We ran r²SCAN on Ar at the bcc Mo Σ3(110) twist grain boundary (area per solute atom of 0.84 nm²) (remark: only its sign was checked against measurements) and found that its Rice-Wang change in the work of separation per solute atom (negative if embrittling) (solute left where the cleavage finds it) is -6.35 eV and its change in the work of separation per area (solute left where the cleavage finds it) is -1.21 J/m².